Calculated properties

When the point defect Va_Ba[0] in Ba₃SrPt₃ (space group R3̄) (cell size N_atoms = 28) is calculated with DFT-r2SCAN, the average nearest-neighbor outward relaxation at the defect site is 0.327 Å and the largest displacement of a host atom is 0.608 Å.